DFT (r2SCAN) gives Sc6In2N (Fm-3m) (-1.5% biaxial strain in the (111) plane) a lattice parameter a of 8.945 Å, a mass per unit volume of 4.765 g/cm³, an average nearest-neighbor distance of 2.402 Å, a minimum first-shell distance around Sc of 2.191 Å, a distance from scandium to the furthest atom in its first coordination sphere of 2.191 Å and a strain perpendicular to the (111) plane of 0.673 %.

rev-vdW-DF2 gives MnP-type PdSi (Pnma) a formation enthalpy of -0.53 eV per atom. When it is measured, the formation enthalpy is -57.8 kJ/mol.